| Formula | Symmetry | Theory | Result |
|---|---|---|---|
| HoKRb2F6 | I4/m | DFT-PBEsol | density 4.167 g/cm³; mean distance to the nearest neighbour 2.342 Å; lattice constant a 6.433 Å; lattice constant c 9.417 Å; mean distance from the K site to its 6 nearest neighbours 2.566 Å |
| PdIn2 | Fm-3m | DFT-r2SCAN | energy of formation -0.48 eV per atom |